compound  system  method  remark  result
vitreous LaAlO3  reaction Al-O + H2O → Al-OH + H-O of one molecule with one Al-O bond, at one 1.75 Å bond picked as typical, with the attacked Al bonded to 4 O, and the leaving O to 2 Al and 2 La at angles of 85°, 121° and 126° to the bond, with the molecule beside it, before it reacts  r2SCAN+rVV10  a learned potential made the glass; other bonds change too  attacked-Al Bader charge 2.47 e; QTAIM charge of the leaving O atom -1.59 e; Bader charge of the oxygen from the molecule -1.38 e; Bader effective charge of the H atom that undergoes transfer 0.64 e
amorphous Al2SiO5  reaction Al-O + NH3 → Al-NH2 + H-O of one molecule with one Al-O bond, at one 1.72 Å bond picked for a low transition state and for a low product, with the attacked Al bonded to 4 O, and the leaving O to 2 Al at an angle of 169° to the bond, at the transition state  r2SCAN+rVV10  a learned potential made the glass; other bonds change too; the attacked bond doesn't fully break  attacked-Al Bader charge 2.51 e; QTAIM charge of the leaving O atom -1.52 e; Bader charge of the nitrogen from the molecule -1.58 e; Bader effective charge of the H atom that undergoes transfer 0.62 e